Simulation summary

formula	symmetry	case	theory	remark	calculated band gap E$_g$ [eV]	measured
AcLa$_2$Na$_3$Te$_6$	No. 12	-	rev-vdW-DF2	-	1.56	-
CsRbK2Au2Sb2	Pm	-1% biaxial strain in the (001) plane	DFT (PBEsol)	-	1.00	-
TiZnLu$_2$O$_6$	No. 148	on the lattice of La2ZnTiO6	B1WC	-	4.65	-
BiInO3	Cm	-	r²SCANh+SOC	-	3.72	-
AlIn$_2$Zr	No. 139	on the lattice of ZrIn2Ga	r2SCAN meta-GGA	-	0.00	-
Al6N5P	P31m	-	r²SCAN0	-	5.46	-
CuMgN	No. 131	-	DFT (PBEsol)	-	0.00	-
ZnFeZr$_2$	No. 123	-	optB88-vdW	-	0.00	-
ZnBaAsF	No. 129	-	r2SCAN meta-GGA	-	0.59	-
LaPO4	I41/a	on the lattice of LaAsO4	r2SCAN meta-GGA	doubtful: two programs disagree under PBEsol	4.42	unstrained LaPO4 (P21/c): band gap = 8.7 eV
Al2Se5	C2/m	-2% uniaxial strain along [010]	DD-r²SCANH	-	2.40	-
InSbS$_3$	No. 36	-	HSE06+D3(BJ)	-	1.03	-
fluorite-type cobalt disilicide	-	-	LDA (VWN)	-	0.00	-
cesium bromide (CsBr)	No. 194	started as wurtzite	DD-r²SCANH	-	7.43	CsBr (Pm-3m): band gap = 7.3 eV
ZrIn$_2$F$_6$	No. 12	+1% uniaxial strain along [100]	HISS	-	3.62	-
PtLaSb	No. 156	-	r2SCAN meta-GGA	-	0.00	-